* gaseous Sc(Me-amd)3, Me-amd: N,N'-dimethylacetamidinato: PBE0-D3(BJ) dipole moment 0.64 D, HOMO energy -5.42 eV, calculated HOMO-LUMO gap 5.12 eV, zero-point energy 1029.7 kJ/mol, standard entropy at 298 K 741 J/(mol K), harmonic wavenumber of the strongest infrared band 1605 cm-1
* bare (100)-oriented germanium surface with asymmetric dimers in a primitive (2×2) pattern, Ge atom (in GeH3; bonded to 3 H, and to Ge of the surface) of reacted GeH4 (split into GeH3 (on Ge) and H (on Ge)), coverage 0.78 per nm²: r2SCAN ΔSCF on r2SCAN+rVV10 geometries (remark: its lab check passed, but had no case like this; a 3p hole stands in for the 3d one; other products may be lower) core-level Ge 3d5/2 binding energy (from the vacuum level of the adsorbate-free surface, calibrated to one measured line) 34.82 eV, core-level Ge 3d5/2 binding-energy shift (relative to the substrate's own line) 1.02 eV, initial-state part of the Ge 3d5/2 shift (relative to the substrate's own line) 0.04 eV, final-state (screening) part of the Ge 3d5/2 shift (relative to the substrate's own line) 0.98 eV
* pristine amorphous InGaZnO₄ surface, etch step *Zn + *OH + HF(g) → *Zn-F + H2O(g) (HF turning OH into H2O, with its F going to Zn; once the site has reacted with 1 HF), 1.16 nm² cell: rev-vdW-DF2//r2SCAN+rVV10 (remark: not checked against measurements; a barrierless path may exist; one patch of a glass that a learned potential made; other bonds change too; the saddle may be that of another motion) reverse barrier (from the adsorbed products) 1.07 eV, overall barrier (largest rise from any state to a later one, desorption included) 1.45 eV
* amorphous SiO2 with 4.1 OH per nm², band of the symmetric C-H stretch of CH3 bonded to N (2 modes per cell) at the reacting site after the step O-H* + SiMe3(NMe2) → O-SiMe2(NMe2)* + CH4, 1.5 nm² cell: DFT (PBEsol) (remark: such values missed their lab check in r2SCAN+rVV10; one small patch, and a learned potential made the glass; the product may have lower forms) harmonic wavenumber (intensity-weighted mean) 2930 cm-1
* monoclinic ZrO₂, substitutional As on the O site, in its lowest form at each charge: HSE06 hybrid DFT (remark: not checked against measurements) change in formation energy at a hydrostatic volume change of -1.5% (charge +1, Fermi level at the valence band top) 257 meV, change in formation energy at a hydrostatic volume change of +1.5% (charge +1, Fermi level at the valence band top) -249 meV, change in formation energy at -2% biaxial strain in the (001) plane (charge +1, Fermi level at the valence band top) 426 meV, change in formation energy at +2% biaxial strain in the (001) plane (charge +1, Fermi level at the valence band top) -467 meV, change in formation energy at -1% strain under uniaxial stress along [100] (charge +1, Fermi level at the valence band top) 136 meV, change in formation energy at +1% strain under uniaxial stress along [100] (charge +1, Fermi level at the valence band top) -133 meV
* *Al(N(CH₃)₂)2I → *Al(N(CH₃)₂)I + *N(CH₃)₂ over γ-TiAl(110) (Al-terminated): r2SCAN+rVV10//rev-vdW-DF2 (remark: the same calculation in rev-vdW-DF2 missed its lab check; the slab's lower magnetic state isn't used) activation barrier from the adsorbed reactant 0.85 eV, energy of the transition state relative to the gas-phase reactant -2.25 eV
* beta-MoSi2 (space group P6222), interstitial P: HSE06 + a hydrogenic model with r2SCAN's band mass (remark: an unsure finite-size correction; a lower state may be missing; this method missed its lab check) transition level above valence band (0/-1) 0.00 eV, transition level below conduction band (0/-1) 0.54 eV
* ZrCl₄ adsorbed on the bare (0001) facet of Ru, coverage 0.99 per nm², intact: r2SCAN+rVV10 shortest bond from adsorbate Cl to surface Ru 2.53 Å, shortest bond from adsorbate Zr to surface Ru 2.36 Å, largest change in Zr-Cl bond length on adsorption 0.251 Å
* 4H-SiC (space group P63mc), interstitial H next to interstitial O, 4H polytype, charge -1, Cs symmetry, atom: the defect's O, with 1 C and 1 Si as neighbours: r2SCAN meta-GGA (remark: the structure may be metastable in r2SCAN) on-site force constant (stiffest axis, with all other atoms held) 62.5 eV/Å², on-site force constant (middle axis, with all other atoms held) 12.6 eV/Å², on-site force constant (softest axis, with all other atoms held) 1.64 eV/Å²
* gaseous BCl2, name: boron dichloride: PBE0-D3(BJ)//ωB97X-D3(BJ) (remark: not checked against measurements) vertical ionization energy 8.90 eV, vertical electron affinity 0.55 eV, adiabatic electron affinity 1.16 eV, anion vertical detachment energy 1.98 eV
* pristine NiAl (110) facet, C atom (bonded to 2 H and C, and to Ni of the surface; one of 2 alike) of intact adsorbed C2H4, coverage 1.08 per nm²: PBEsol ΔSCF on r2SCAN+rVV10 geometries (remark: not checked against measurements) core-level C 1s binding-energy shift (relative to C bonded to 2 H and C in gaseous C2H4, after adding the adsorbate-free surface's work function) -2.06 eV
* amorphous Ga2O3, O atom (neighbours Ga at 1.91 Å (which has 4 O), Ga at 1.96 Å (4 O), Ga at 1.99 Å (4 O); 2.26 Å from the defect) at an O vacancy holding one H (charge 0; as H on metal; the missing O was bonded to 3 Ga; nearest metals Ga at 1.8 Å, Ga at 2.0 Å, Ga at 2.6 Å, Ga at 2.7 Å and Ga at 3.0 Å): LAK on r2SCAN geometries (remark: a learned potential made the glass; it may ionize in a larger cell; this form is never the stable one in HSE06) net s spin on the atom (in its PAW sphere) 0.021 electrons, net p spin on the atom (in its PAW sphere) 0.064 electrons
* clean Si(001)-2×1, reaction SiH3CH3(g) → SiH2CH3* + H* (dissociative adsorption; SiH2CH3 goes to the As atom and H to the Si atom) at the two atoms of one dimer (bare Si and bare As), 2.36 nm² cell: transition-state theory on RPBE//r2SCAN+rVV10 (remark: r2SCAN+rVV10 missed its lab check on barriers) log10 of the rate of crossing the barrier in s⁻¹ (from the gas at 1 Torr, per free site, 400 °C) -3.7, log10 of the rate of crossing the barrier in s⁻¹ (from the gas at 1 Torr, per free site, 600 °C) -2.4, log10 of the rate of crossing the barrier in s⁻¹ (from the gas at 1 Torr, per free site, 800 °C) -1.6, log10 of the rate of crossing the barrier in s⁻¹ (from the gas at 1 Torr, per free site, 1000 °C) -1.0
* TaN(001)/a-HfO₂/TaN(001) stack, model's 3 Hf atoms bonded to seven O and one N in the amorphous HfO2 in a stack: PBEsol on r2SCAN geometries (remark: atoms' shifts narrowly missed their lab check; one small model of the interface; the shift's zero is unsure by a few tenths of an eV; the frozen core made Hf's shifts 21% too large in test molecules) mean initial-state Hf 4f binding-energy shift (relative to the mean line 3 to 5.5 Å from the metal in the amorphous HfO2) 0.01 eV, lowest initial-state Hf 4f binding-energy shift (relative to the mean line 3 to 5.5 Å from the metal in the amorphous HfO2) -0.41 eV, highest initial-state Hf 4f binding-energy shift (relative to the mean line 3 to 5.5 Å from the metal in the amorphous HfO2) 0.34 eV
* Ge–Mo pair (neutral atoms, isolated), lowest electronic state found, spin-unrestricted: scalar-relativistic ωB97M-V (remark: unlike r2SCAN's) net number of unpaired spins (0.3 Å apart) 0.00, net number of unpaired spins (1.2 Å apart) 0.00, net number of unpaired spins (1.3 Å apart) 2, net number of unpaired spins (1.8 Å apart) 2, net number of unpaired spins (2 Å apart) 2
* gaseous SnBr2I, name: dibromoiodotin: ωB97X-D3(BJ) Sn-Br distance (center to ligand) 2.464 Å, Sn-I distance 2.644 Å, Br-Sn-Br angle 106 degrees, Br-Sn-I angle 109 degrees